Computed values

Task: estimate the LDA on r2SCAN+rVV10 geometries result for an Si_Al–C_N complex at the 180° domain wall lying in the (112̄0) plane of wurtzite AlN (the armchair inversion boundary, charge 0, defect at (0.333, 0.667, 0) and (0.333, 0.667, -0.5) of the non-polar parent's cell, one defect per 107 Å² of wall, wall moving held flat) (remark: not checked against measurements).
Answer: energy barrier for the DW to step through the point defect, easy direction of motion 1.311 eV, energy barrier for the domain wall to step through the defect in the harder direction 1.988 eV, overall migration barrier of the domain wall past the defect in the easier direction 1.987 eV, ΔE_barrier for the DW to pass the defect, overall, harder direction 2.701 eV and E_b of the pristine domain wall (same wall area) 1.946 eV

Q: What does PBEsol on r2SCAN+rVV10 geometries give for Gd in place of Al at the 180° domain wall on (10-10) in wurtzite AlN (the zigzag inversion boundary IDB*, charge 0, one defect per 185 Å² of wall, wall moving held flat) (remark: not checked against measurements)?
A: The energy barrier for the DW to step through the point defect, easy direction of motion is 5.520 eV, the energy barrier for the domain wall to step through the defect in the harder direction is 5.665 eV, the overall migration barrier of the domain wall past the defect in the easier direction is 5.648 eV, the ΔE_barrier for the DW to pass the defect, overall, harder direction is 5.665 eV and the E_b of the pristine domain wall (same wall area) is 5.594 eV.

Q: What does LDA on r2SCAN+rVV10 geometries give for strontium substituting for lead at the 180-degree domain wall on (110) in tetragonal PbTiO₃ (with a and b clamped to SrTiO3, charge 0, defect at (0, 0, 0) of the non-polar parent's cell, one defect per 91 Å² of wall) (remark: not checked against measurements; may not be converged with the cell's length)?
A: The energy barrier for the DW to step through the point defect, easy direction of motion is 0.309 eV, the energy barrier for the domain wall to step through the defect in the harder direction is 0.311 eV, the overall migration barrier of the domain wall past the defect in the easier direction is 0.456 eV, the ΔE_barrier for the DW to pass the defect, overall, harder direction is 0.457 eV and the E_b of the pristine domain wall (same wall area) is 0.373 eV.

Task: estimate the r2SCAN+rVV10 result for a vacancy of O at the 180° domain wall on (100) in polar orthorhombic (Pca21) ZrO2 (with the tetragonal pattern reversed and the polar layers in register, charge 0, defect at (0.25, 0.25, 0.25) of the non-polar parent's cell, 4-fold O site, one defect per 51 Å² of wall, wall moving with oxygen crossing the cation plane) (remark: not checked against measurements).
Answer: energy barrier for the DW to step through the point defect, easy direction of motion 0.055 eV, energy barrier for the domain wall to step through the defect in the harder direction 0.181 eV, overall migration barrier of the domain wall past the defect in the easier direction 0.185 eV, ΔE_barrier for the DW to pass the defect, overall, harder direction 0.189 eV and E_b of the pristine domain wall (same wall area) 0.077 eV